At the DFT-r2SCAN level, an a-SiO2/largely crystalline HfO2 stack with a dipole layer of 75% Be/25% Sc oxide (remark: a learned potential made the glass) shows a change in threshold voltage of 0.051 V, an added thickness of 1.360 Å and a relative energy per cation (crystalline oxide = 0) of 0.407 eV.
At the DFT-r2SCAN level, an a-SiO2/largely crystalline HfO2 stack with a dipole layer of 75% Mg/25% Ga oxide (remark: a learned potential made the glass) shows a change in threshold voltage of -0.257 V, an added thickness of 1.627 Å and a relative energy per cation (crystalline oxide = 0) of 0.085 eV.
According to DFT-r2SCAN, an a-SiO2/largely crystalline HfO2 stack with a dipole layer of 75% Ta/25% Mo oxide (remark: a learned potential made the glass) has a change in threshold voltage of -0.332 V, an added thickness of 3.626 Å and a relative energy per cation (crystalline oxide = 0) of 0.111 eV.
According to DFT-r2SCAN, a-SiO2/largely crystalline HfO2 with a layer of BeO_x at an areal cation density of 10.9×10¹⁴/cm² (remark: a learned potential made the glass; this method failed its lab check) has a change in threshold voltage of -0.054 V, an added thickness of 1.651 Å and a relative energy per cation (crystalline oxide = 0) of 0.500 eV.
According to DFT-r2SCAN, an a-SiO2/largely crystalline HfO2 stack with a dipole layer of 75% Zr/25% Sc oxide (remark: a learned potential made the glass) has a change in threshold voltage of -0.095 V, an added thickness of 2.513 Å and a relative energy per cation (crystalline oxide = 0) of 0.353 eV.
According to DFT-r2SCAN, a-SiO2/largely crystalline HfO2 with a layer of GaO_x at an areal cation density of 3.6×10¹⁴/cm² (remark: a learned potential made the glass; this method failed its lab check) has a change in threshold voltage of 0.100 V, an added thickness of 1.097 Å and a relative energy per cation (crystalline oxide = 0) of 0.367 eV.
According to DFT-r2SCAN, an a-SiO2/largely crystalline HfO2 stack with a dipole layer of 75% Pm/25% Eu oxide (remark: a learned potential made the glass) has a change in threshold voltage of -0.500 V, an added thickness of 2.676 Å and a relative energy per cation (crystalline oxide = 0) of -0.230 eV.
According to DFT-r2SCAN, amorphous SiO2/largely crystalline HfO2 with an oxide layer of 75% Ac and 25% Eu (remark: a learned potential made the glass) has a change in threshold voltage of -0.591 V, an added thickness of 3.179 Å and a relative energy per cation (crystalline oxide = 0) of -0.551 eV.
According to DFT-r2SCAN, an a-SiO2/largely crystalline HfO2 stack with a dipole layer of 75% Ce/25% Al oxide (remark: a learned potential made the glass) has a change in threshold voltage of -0.369 V, an added thickness of 2.756 Å and a relative energy per cation (crystalline oxide = 0) of 0.501 eV.
According to DFT-r2SCAN, an a-SiO2/largely crystalline HfO2 stack with a dipole layer of 50% Sm/50% V oxide (remark: a learned potential made the glass) has a change in threshold voltage of -0.241 V, an added thickness of 3.201 Å and a relative energy per cation (crystalline oxide = 0) of -0.384 eV.
According to DFT-r2SCAN, an a-SiO2/largely crystalline HfO2 stack with a dipole layer of 75% Mo/25% Dy oxide (remark: a learned potential made the glass) has a change in threshold voltage of -0.153 V, an added thickness of 4.012 Å and a relative energy per cation (crystalline oxide = 0) of -0.241 eV.
At the DFT-r2SCAN level, an a-SiO2/largely crystalline HfO2 stack with a dipole layer of 50% Al/50% Ba oxide (remark: a learned potential made the glass) shows a change in threshold voltage of -0.695 V, an added thickness of 2.518 Å and a relative energy per cation (crystalline oxide = 0) of -0.731 eV.
According to DFT-r2SCAN, an a-SiO2/largely crystalline HfO2 stack with a dipole layer of 75% B/25% Ag oxide (remark: a learned potential made the glass) has a change in threshold voltage of -0.613 V, an added thickness of 2.131 Å and a relative energy per cation (crystalline oxide = 0) of 0.040 eV.
According to DFT-r2SCAN, an a-SiO2/largely crystalline HfO2 stack with a dipole layer of 50% Ho/50% Tl oxide (remark: a learned potential made the glass) has a change in threshold voltage of -0.807 V, an added thickness of 2.531 Å and a relative energy per cation (crystalline oxide = 0) of -0.308 eV.
According to DFT-r2SCAN, an a-SiO2/largely crystalline HfO2 stack with a dipole layer of 50% Al/50% W oxide (remark: a learned potential made the glass) has a change in threshold voltage of 0.095 V, an added thickness of 3.168 Å and a relative energy per cation (crystalline oxide = 0) of 0.238 eV.
According to DFT-r2SCAN, amorphous SiO2/largely crystalline HfO2 with an oxide layer of 75% Sc and 25% Mg (remark: a learned potential made the glass) has a change in threshold voltage of -0.183 V, an added thickness of 1.967 Å and a relative energy per cation (crystalline oxide = 0) of 0.240 eV.
At the DFT-r2SCAN level, a-SiO2/largely crystalline HfO2 with a layer of ZrO_x at an areal cation density of 10.9×10¹⁴/cm² (remark: a learned potential made the glass; this method failed its lab check) shows a change in threshold voltage of -0.118 V, an added thickness of 3.901 Å and a relative energy per cation (crystalline oxide = 0) of 0.341 eV.
At the DFT-r2SCAN level, an a-SiO2/largely crystalline HfO2 stack with a dipole layer of 50% Sr/50% Ti oxide (remark: a learned potential made the glass) shows a change in threshold voltage of -0.597 V, an added thickness of 2.476 Å and a relative energy per cation (crystalline oxide = 0) of -0.657 eV.
According to DFT-r2SCAN, amorphous SiO2/largely crystalline HfO2 with an oxide layer of 75% Nd and 25% Dy (remark: a learned potential made the glass) has a change in threshold voltage of -0.584 V, an added thickness of 2.666 Å and a relative energy per cation (crystalline oxide = 0) of -0.319 eV.
At the DFT-r2SCAN level, an a-SiO2/largely crystalline HfO2 stack with a dipole layer of 50% Lu/50% V oxide (remark: a learned potential made the glass) shows a change in threshold voltage of -0.132 V, an added thickness of 3.034 Å and a relative energy per cation (crystalline oxide = 0) of -0.055 eV.
According to DFT-r2SCAN, an a-SiO2/largely crystalline HfO2 stack with a dipole layer of 50% Li/50% Lu oxide (remark: a learned potential made the glass) has a change in threshold voltage of -0.632 V, an added thickness of 1.679 Å and a relative energy per cation (crystalline oxide = 0) of -0.255 eV.
According to DFT-r2SCAN, amorphous SiO2/largely crystalline HfO2 with an oxide layer of 50% Bi and 50% Zr (remark: a learned potential made the glass) has a change in threshold voltage of -0.333 V, an added thickness of 2.877 Å and a relative energy per cation (crystalline oxide = 0) of -0.021 eV.
According to DFT-r2SCAN, an a-SiO2/largely crystalline HfO2 stack with a dipole layer of 75% Dy/25% Sr oxide (remark: a learned potential made the glass) has a change in threshold voltage of -0.654 V, an added thickness of 2.534 Å and a relative energy per cation (crystalline oxide = 0) of -0.323 eV.
According to DFT-r2SCAN, an a-SiO2/largely crystalline HfO2 stack with a dipole layer of 50% La/50% Pm oxide (remark: a learned potential made the glass) has a change in threshold voltage of -0.675 V, an added thickness of 2.777 Å and a relative energy per cation (crystalline oxide = 0) of -0.431 eV.
According to DFT-r2SCAN, an a-SiO2/largely crystalline HfO2 stack with a dipole layer of 50% Be/50% In oxide (remark: a learned potential made the glass) has a change in threshold voltage of -0.078 V, an added thickness of 1.759 Å and a relative energy per cation (crystalline oxide = 0) of 0.431 eV.
According to DFT-r2SCAN, an a-SiO2/largely crystalline HfO2 stack with a dipole layer of 75% Ag/25% C oxide (remark: a learned potential made the glass) has a change in threshold voltage of -0.906 V, an added thickness of 2.365 Å and a relative energy per cation (crystalline oxide = 0) of -0.076 eV.
At the DFT-r2SCAN level, amorphous SiO2/largely crystalline HfO2 with an oxide layer of 75% Ba and 25% Ta (remark: a learned potential made the glass) shows a change in threshold voltage of -1.090 V, an added thickness of 3.189 Å and a relative energy per cation (crystalline oxide = 0) of -1.317 eV.
According to DFT-r2SCAN, an a-SiO2/largely crystalline HfO2 stack with a dipole layer of 75% Sr/25% Tc oxide (remark: a learned potential made the glass) has a change in threshold voltage of -0.883 V, an added thickness of 3.328 Å and a relative energy per cation (crystalline oxide = 0) of -0.863 eV.
At the DFT-r2SCAN level, a-SiO2/largely crystalline HfO2 with a layer of YO_x at an areal cation density of 10.9×10¹⁴/cm² (remark: a learned potential made the glass; this method failed its lab check) shows a change in threshold voltage of -0.667 V, an added thickness of 3.839 Å and a relative energy per cation (crystalline oxide = 0) of -0.014 eV.
According to DFT-r2SCAN, an a-SiO2/largely crystalline HfO2 stack with a dipole layer of 50% Ca/50% Sr oxide (remark: a learned potential made the glass) has a change in threshold voltage of -1.178 V, an added thickness of 2.243 Å and a relative energy per cation (crystalline oxide = 0) of -0.873 eV.
At the DFT-r2SCAN level, amorphous SiO2/largely crystalline HfO2 with an oxide layer of 75% Sn and 25% Nb (remark: a learned potential made the glass) shows a change in threshold voltage of -0.129 V, an added thickness of 2.932 Å and a relative energy per cation (crystalline oxide = 0) of 0.614 eV.
At the DFT-r2SCAN level, an a-SiO2/largely crystalline HfO2 stack with a dipole layer of 75% Rb/25% Nb oxide (remark: a learned potential made the glass) shows a change in threshold voltage of -1.664 V, an added thickness of 3.032 Å and a relative energy per cation (crystalline oxide = 0) of -1.629 eV.